Compound & Symmetry & Functional & Remark & Energy of mixing ΔE_mix (reference states: SnSiO4 and GeSiO4, both in space group C2221) [meV/atom] \\
\hline
SnGeSi2O8 & C2, No. 5 & r2SCAN & doubtful: it includes the strain energy of another functional's geometry & 0.707 \\